{"compound": "BaO6Cl2", "space_group": "Fdd2, no. 43", "system": "S-for-O substitution (site 2 of 3), 1 of 24 replaced", "method": "HSE06", "calculated maximum gap around the Fermi energy [eV]": 4.803, "calculated HOMO-LUMO energy gap ΔE_HL [eV]": 4.803}
{"compound": "iron palladium oxide (FePd2O6)", "system": "freestanding sheet", "method": "MS-B86bl", "DOS within ~0.4 eV of E_F [states/eV per atom]": 0.306, "spin polarisation of the electronic states near the Fermi level [%]": -96.99, "max. atomic spin moment m_s [μ_B]": 1.789}
{"compound": "Mg6ZnGa intermetallic", "space_group": "Fmmm, no. 69", "system": "In-for-Mg substitution (next to 2 Ga, 8 Mg and 2 Zn), 1 of 24 replaced", "method": "r2SCAN", "DOS within ~0.4 eV of E_F [states/eV per atom]": 0.361}
{"compound": "GaAl2BN4", "space_group": "I-4, no. 82", "method": "PET-MAD-S 1.6+D3(BJ) (machine-learned potential)", "bulk modulus K [GPa]": 229}
{"compound": "PuS", "space_group": "Fm-3m", "system": "P substituting for S, 1 in 16", "method": "LDA", "remark": "doubtful: it includes the strain energy of another functional's geometry", "substitution energy E_sub [eV]": 1.42}
{"compound": "ordered HfS1.5Se0.5", "space_group": "P-3m1, no. 164", "system": "freestanding sheet, layer number N = 1", "method": "rev-vdW-DF2", "formation energy from the elements [eV/atom]": -1.57}
{"compound": "Pb4SnSSe4", "space_group": "I4/m, no. 87", "system": "(1 0 0) facet, 4.8 Å slab", "method": "LDA", "calculated smallest direct gap [eV]": 0.300}
{"compound": "ZrPdGe", "space_group": "P21/m", "system": "neutral Pd-on-Zr antisite (next to 5 Ge, 6 Pd and 4 Zr), 36-atom cell", "method": "HSE06", "DOS within ~0.4 eV of E_F [states/eV per atom]": 0.275}
{"compound": "Au8ZnAl2 intermetallic", "space_group": "P-1, no. 2", "system": "(0 0 1) facet, 6.6 Å slab", "method": "SOGGA", "remark": "doubtful: it includes the strain energy of another functional's geometry", "γ_surf [J/m²]": 1.15}
{"compound": "barium palladium germanide (BaPdGe2)", "space_group": "R-3m, no. 166", "method": "MACE-MPA-0 (machine-learned potential)", "volume per atom [A^3/atom]": 24.5}
{"compound": "Sc3Ru2Al intermetallic", "space_group": "P4/mmm, no. 123", "system": "(1 1 0) facet, 9.1 Å slab", "method": "optB88-vdW", "remark": "doubtful: it includes the strain energy of another functional's geometry", "γ_surf [J/m²]": 1.88}
{"compound": "palladium telluride (Pd3Te4)", "space_group": "Fd-3m, no. 227", "system": "S-for-Te substitution, S doping level: 3.12%", "method": "r2SCAN+SOC", "DOS within ~0.4 eV of E_F [states/eV per atom]": 0.526}